Calculated properties

RPBE-D3//r2SCAN+rVV10 gives HF on OH-terminated hexagonal La<sub>2</sub>O<sub>3</sub>(0001) with 10.0 OH per square nanometre (coverage 0.83 per nm², reacted: split into F (on La) and H (on O), 1 F-H bond opened) (remark: not checked against measurements; one of several forms of this termination; the surface is metastable, as it has a lower form; other products may be lower) an adsorption energy of the reacted state relative to the gas-phase molecule (negative if exothermic) of -1.46 eV.

DFT-LDA predicts that wurtzite AlN with Zn on 16.7% of the cation sites and Ti on 16.7% of the cation sites ((0001) film at 0% biaxial strain, one quasi-random Al32Zn8Ti8N48 cell) (remark: the same calculation in r2SCAN+rVV10 missed its lab check) has a high-frequency dielectric constant perpendicular to the c axis of 5.74 and an extraordinary component of the high-frequency dielectric tensor, E ∥ c of 6.12.

rev-vdW-DF2 gives the reaction RhCp(CO)* → Rh(Cp)* + CO* on Rh(211) (remark: this method puts whole depositions too far uphill) an energy change of the surface reaction, each species adsorbed on its own of -0.15 eV.

HSE06-D3//r2SCAN+rVV10 predicts that ZnEt2 adsorbed on Ge(100)-(2×1), with one Cl on each dimer atom (coverage 0.78 per nm², reacted: split into ZnC2H5Cl (with Cl from the surface, unbound) and C2H5 (on Ge), 1 Zn-C bond opened) (remark: not checked against measurements; other products may be lower) has an adsorption energy of the reacted state relative to the gas-phase molecule (negative if exothermic) of -1.72 eV.

r2SCAN+rVV10//rev-vdW-DF2 gives the sublimation Ga2(C6H14N3)2(Et)4(s) → Ga2(C6H14N3)2(Et)4(g) (molecular crystal, space group P-1, 1 formula unit per primitive cell) (remark: the same calculation in rev-vdW-DF2 missed its lab check on differences between like compounds) a static sublimation energy without vibrational contributions of 168.5 kJ mol⁻¹ and a latent heat of sublimation at 298 K, estimated by subtracting 2RT from the static energy of 163.5 kJ mol⁻¹.

B2GP-PLYP-D3(BJ)//ωB97X-D3(BJ) predicts that the gas-phase dissociative ionization e⁻ + MoO2Cl(NEtMe) → MoOCl(NEtMe)⁺ + O + 2 e⁻ (remark: not checked against measurements; spin-contaminated) has a thermodynamic energy threshold E<sub>thr</sub> at 0 K of 14.26 eV.

r2SCAN+rVV10 gives tetragonal (P42/nmc) ZrO2 with Y on 6.25% of the cation sites and compensating vacancies on 1.56% of the O sites (clamped to the polar phase's (111) plane at -2% biaxial strain, in its own lowest orientation, one quasi-random Zr30Y2O63 cell) a cell volume normalised by the number of cation sites of 33.49 Å³ and an average in-plane stress (positive = tensile, negative = compressive) of -3.2 GPa.

HSE06 hybrid DFT gives an O vacancy with 2 N in place of 2 O beside it near the interface of amorphous HfO<sub>2</sub> on amorphous InGa<sub>3</sub>Zn<sub>2</sub>O<sub>8</sub> (0.2 Å into the amorphous HfO2 from interface 1) (remark: one site in one model; includes a wider rearrangement of the stack; the defect moves or rebonds away from this site; a nearby site is lower; a lower state of another sort isn't counted; this method missed its lab check) a +4/+3 trap level above the valence band edge of amorphous InGa<sub>3</sub>Zn<sub>2</sub>O<sub>8</sub> of 1.16 eV.

r2SCAN+rVV10 gives polar orthorhombic (Pca21) Hf0.5Zr0.5O2 with Lu on 6.25% of the cation sites and compensating vacancies on 1.56% of the O sites ((111) film at +2% biaxial strain, one quasi-random Hf15Zr15Lu2O63 cell) an ECN(O) of 3.4 and a mean interatomic distance from O to its bonded neighbors of 2.149 Å.

r2SCAN+rVV10 predicts that the reaction AsH3(g) → AsH2* + H* (dissociative adsorption; AsH2 goes to the Ge atom and H to the Si atom) at the two atoms of one dimer (bare Si and bare Ge) on clean Si0.5Ge0.5(001)-2×1, strained to the lattice of Si (−2.0%) (2.36 nm² cell) (remark: one random arrangement of the alloy) has a d(As-Ge) of the new bond, product of 2.44 Å and a d(H-Si) of the new bond, product of 1.49 Å.

ωB97M-V//ωB97X-D3(BJ) gives gaseous RuO2⁺ (doublet, cation of: ruthenium dioxide) an electronic energy of the S = 3/2 state relative to the S = 1/2 state of 0.53 eV.

HSE06 hybrid DFT gives Cl-doped amorphous In-Ga-O (one Cl_O, In:Ga = 3:1) (remark: a learned potential made the glass; not checked against measurements; some sites trap no further electrons; some of its traps are shallow in r2SCAN, and may ionise in a larger cell) a standard deviation among sites of the thermodynamic charge transition level (+1/-1) of 0.41 eV.

optB88-vdW//r2SCAN+rVV10 predicts that the reaction Mo(cht)(CO)3 → Mo(cht)(CO)2* + CO* (Mo(cht)(CO)3 = tricarbonyl(cycloheptatriene)molybdenum) at a full inhibitor layer of aniline (bound by aniline → C6H6N* + ½ H2; 2.6 per nm²) on bare Mo(110) surface (1.54 nm² cell) (remark: not checked against measurements; a higher saddle may lie on the way; from a constrained structure, not a true saddle) has a transition-state energy relative to the separated reactants of 1.28 eV and a transition-state energy difference between the inhibited and uninhibited surfaces (inhibited − uninhibited, each at its best site) of 5.93 eV.

r2SCAN+rVV10 predicts that the reaction SiCl2(g) → SiCl2* (addition to dangling bonds; the Si atom bridges the two sites) at the two atoms of one dimer (bare Si and bare Si) on 2×1-reconstructed Si(001), otherwise H-terminated (2.36 nm² cell) has a Si-Si distance at the transition state (a bond that the reaction forms, shorter of two) of 2.34 Å, a Si-Si distance at the transition state (a bond that the reaction forms, longer of two) of 2.60 Å and a lower bound on the imaginary frequency of the transition state of 162 1/cm.

RPBE//rev-vdW-DF2 predicts that the elementary step SiClF<sub>3</sub>* + * → SiClF<sub>2</sub>* + F* on CoSi<sub>2</sub>(111) with Si termination (remark: the reactant is unbound in this method, so this means little) has an E<sub>a</sub> from the adsorbed reactant of 1.37 eV.

r2SCAN+rVV10 predicts that the 8-formula-unit anatase TiO<sub>2</sub> supercell with 1 Zr substituted for Ti ((101) film at 0% biaxial strain, space group P-42m) (remark: not checked against measurements) has a relative contribution of O orbitals to the VB edge of 0.97 and a relative contribution of Ti orbitals to the CB edge of 0.97.

ωB97M-V//ωB97X-D3(BJ) gives CH<sub>2</sub>⁻ formation from CH<sub>2</sub>FCH<sub>2</sub> by gas-phase DEA with loss of neutral CH<sub>2</sub>F (parent molecule: 2-fluoroethyl radical) (remark: not checked against measurements) a thermodynamic energy threshold E<sub>thr</sub> at 0 K of 3.65 eV.

scalar-relativistic CCSD(T) predicts that a two-atom system of uncharged Cd and Au in free space (lowest electronic state found, relative to the separate atoms) (remark: not checked against measurements) has a potential energy of interaction with the atoms 0.9 Å apart of 487.1 eV, a potential energy of interaction with the atoms 1 Å apart of 311.1 eV, a potential energy of interaction with the atoms 1.1 Å apart of 202.0 eV, a potential energy of interaction with the atoms 1.2 Å apart of 132.4 eV, a potential energy of interaction with the atoms 1.3 Å apart of 87.35 eV and a potential energy of interaction with the atoms 1.4 Å apart of 57.30 eV.

ωB97M-V/SMD//B3LYP-D4 predicts that the third transition state in the aqueous oxidation of the Ge-Si bond of Ge(SiH3)3-SiH3 (a cluster model of SiGe) by HO2⁻ (3 further explicit waters, etchant at 1 mol/L, multistep oxidation; at this point: Ge-O forms and O-O breaks) has a q<sub>IAO</sub>(central Ge) of -0.57 e, a charge of the departing Si atom in the intrinsic atomic orbital basis of 1.03 e and a Wiberg bond index of the forming Ge–O bond of 0.11.

RPBE on rescaled rev-vdW-DF2 geometries gives subsurface O_i in Al<sub>3</sub>Ta(110) (Al termination) (the most weakly bound atom of an adsorbed layer of 10.0 O atoms/nm² (7 per cell), with the others left on the surface, most stable site 2.15 to 5 Å deep) (remark: the same calculation in rev-vdW-DF2 missed its lab check on pure metals; reference state: metastable, as a structure with one of the layer's atoms under the surface lies lower) an energy relative to the adsorbed state O* of 1.96 eV.

r2SCAN meta-GGA gives a Ga atom (bonded to 5 O; 3.72 Å from the defect) at interstitial H (charge -1; as a hydroxyl; nearest metals Ga at 2.4 Å, Ga at 2.6 Å, Ga at 2.7 Å, Ga at 2.8 Å and Ga at 2.9 Å) in glassy Ga<sub>2</sub>O<sub>3</sub> (remark: not checked against measurements; a learned potential made the glass; metals trap two of the electrons, and in HSE06 such forms are almost never as stable as charge +1; includes a lasting rearrangement of the glass; without the cell's charged background, about 0.2 eV higher per unit of positive charge; with the core hole its sign may differ) a Ga 1s XPS binding energy shift (initial-state approximation) referenced to the mean of all Ga sites in the defect-free film of -0.23 eV and an initial-state gallium 1s core-electron binding energy minus that of the same atom without the defect of -0.03 eV.

DFT (PBEsol) predicts that Sc-doped rutile TiO<sub>2</sub> with 4 Sc replacing Ti and 2 O vacancies per 8 formula units (lowest arrangement found, stress-free, space group P1) (remark: not checked against measurements; the rutile cell is probably only metastable) has an effective co-ordination number of titanium of 4.9, a largest deviation of Ti from its ideal lattice site of 0.90 Å and a largest deviation of O from its ideal lattice site of 0.76 Å.

DFT (PBEsol) predicts that a substitutional As impurity at the Zn site (As<sub>Zn</sub>) in ZnInGaO<sub>4</sub> (#160) (ordered model, charge +1) (remark: its small supercell probably lowers the symmetry; rough, as it relaxed to another structure than r2SCAN's; that move may be an artifact of one k-point) has an on-site IFC of As (softest axis) of 13.9 eV/Å², an intermediate principal value of the onsite force-constant tensor Φ<sub>ii</sub> of the arsenic atom of 14.2 eV/Å² and an on-site spring constant k<sub>max</sub> of arsenic in the direction of greatest stiffness of 15.0 eV/Å².

r2SCAN on r2SCAN+rVV10 geometries gives a Ta atom (in C10H31N5Ta; bonded to 5 N, and to O of the surface) of reacted Ta(NMe2)5 (turned into C10H31N5Ta (with H from the slab, on O)) on am-Al<sub>2</sub>O<sub>3</sub> with a surface OH concentration of 7.2 per nm² (coverage 0.45 per nm²) (remark: one small patch, and a learned potential made the glass; the surface is metastable, as it has a lower form; other products may be lower) a ground-state QTAIM charge of Ta of 2.65 e, a final-state Bader charge of Ta, including the core-hole charge of 2.35 e and a ΔN<sub>Bader</sub> of the adsorbate (core-hole state minus ground state, overestimates charge transfer) of 0.13.

HSE06 on r2SCAN geometries predicts that an O atom (bonded to 4 In at 2.07 to 2.42 Å) in amorphous phase of In-Ga-Zn-O with 3:1:2 cation stoichiometry (defect-free, quenched sample 4) (remark: such values missed their lab check; a learned potential made the glass) has a C_Q(¹⁷O) of -3.43 MHz.

transition-state theory on rev-vdW-DF2//r2SCAN+rVV10 gives MoCl5 adsorbed on a full inhibitor layer of aniline (bound by aniline → C6H6N* + ½ H2; 2.0 per nm²), less one molecule per cell, on bare W(110) surface (1.48 nm² cell, gas at 10 Pa) (remark: not checked against measurements; with estimated vibrations) a log10 θ<sub>mol</sub>,eq (fractional, non-reactive) at 400 °C of 0.0.

detailed balance with unit sticking on optB88-vdW//rev-vdW-DF2 predicts that CH3C(CH2)CH3 adsorbed on Ru(10-11) (remark: the same calculation in rev-vdW-DF2 missed its lab check on binding energies) has a log10 k<sub>des</sub> (s⁻¹) at 200 °C of 1.6, a log10 k<sub>des</sub> (s⁻¹) at 300 °C of 4.3 and a log10 k<sub>des</sub> (s⁻¹) at 400 °C of 6.2.

r2SCAN ΔSCF on r2SCAN+rVV10 geometries gives an N atom (in C4H11NSi; bonded to 2 C and Si, and to Al of the surface) of reacted SiH3(NEt2) (split into C4H11NSi (on Al and Ru) and 2 × H (on Ru)) on pristine RuAl(110) (coverage 1.00 per nm²) (remark: not checked against measurements; other products may be lower) a core-level N 1s binding-energy shift (relative to N bonded to 2 C and Si in gaseous SiH3(NEt2), after adding the adsorbate-free surface's work function) of -0.85 eV, an initial-state part of the N 1s shift (relative to N bonded to 2 C and Si in gaseous SiH3(NEt2), after adding the adsorbate-free surface's work function) of 1.71 eV and a final-state (screening) part of the N 1s shift (relative to N bonded to 2 C and Si in gaseous SiH3(NEt2), after adding the adsorbate-free surface's work function) of -2.56 eV.

PBE0-D3(BJ) gives the gas-phase reaction As(OEt)3 → As(OEt)2 + OEt (remark: not checked against measurements) a bond-breaking enthalpy at 298 K of 304.8 kJ mol⁻¹ and a ΔS<sub>rxn</sub> at 298 K and 1 bar of 199 J/(mol K).

HISS predicts that C in an interstitial position (C<sub>i</sub>) in m-HfO<sub>2</sub> (net spin 0 μB at charge +4 and 1 μB at charge +3, in a metastable form at charge +3) (remark: one charge is never the lowest (negative U)) has a mass-weighted structural difference ΔQ = (Σ m<sub>i</sub> ΔR_i²)^½ between charge states +4 and +3 of 3.28 amu^½ Å and a maximum atomic displacement between charge states +4 and +3 of 0.17 Å.

r2SCAN+rVV10 gives MoF6 adsorbed on a full inhibitor layer of bis(dimethylamino)dimethylsilane (bound by SiMe2(NMe2)2 + H* → SiC4H12N* + C2H7N; 2.1 per nm²), less one molecule per cell, on amorphous SiO<sub>2</sub> film surface with an areal OH density of 4.1/nm² (1.45 nm² cell) (remark: not checked against measurements; its electronic state is in doubt; one patch of a glass that a learned potential made; the reference layer relaxed to a lower form; the slab has a lower form) a ΔE<sub>ads</sub> for the molecularly adsorbed state (negative = stable) of -0.49 eV.

B2GP-PLYP-D3(BJ)//ωB97X-D3(BJ) gives gaseous COBr (name: bromooxocarbon) an IP_ad of 8.28 eV.